First-principles data

crystal, symmetry, system, method, remark, result, lab value
Hf3ScN5, Cm, -, r²SCAN+rVV10, -, D_calc 9.45 g/cm^3; energy above the lowest-energy combination of other phases 52 meV atom⁻¹; cohesion energy 7.36 eV per atom, -
CrCuSe2, P-3m1, -, r²SCAN+rVV10, -, net magnetization 0.75 μB/atom, -
AlRhO2, R-3m, -, r2SCAN, -, average volume per atom 10.1 Å³ per atom, -
FeNdO3, R-3c, -, r2SCAN, 4f moments left out, net magnetization 0.00 μB/atom, -
CdSeO3, Pnma, "gap: HSE06, wavelength: 589, thickness: 500", "an independent-particle absorption spectrum (r²SCAN, shifted to HSE06's gap)", -, reciprocal dispersive power 32.7, -
ThHfBr2Cl6, C2, -, r²SCAN+rVV10, -, D_calc 4.51 g/cm^3; energy above the lowest-energy combination of other phases 80 meV atom⁻¹; cohesion energy 4.54 eV per atom, -
Li4K2S3, I4/mmm, -, r2SCAN, -, E_form -1.44 eV per atom, -
Ga2NiS4, P-3m1, -, PBE, -, D_calc 3.60 g/cm^3; energy above the lowest-energy combination of other phases 29 meV atom⁻¹; cohesion energy 3.74 eV per atom, -
Bi2RbF7, C2/m, -, HSE06, -, computed E_gap 5.93 eV, -
CoCl2·2H2O, C2/m, -, r2SCAN, -, E_form -1.05 eV per atom, formation enthalpy -220.6 kcal/mol for CoCl2(H2O)2 (298.15 K)
Heusler FeCo2Ge, -, -, PBE, -, average volume per atom 11.8 Å³ per atom, -
Ga2Li3I6, P-31m, -, r²SCAN+rVV10, -, D_calc 3.99 g/cm^3; energy above the lowest-energy combination of other phases 51 meV atom⁻¹; cohesion energy 2.71 eV per atom, -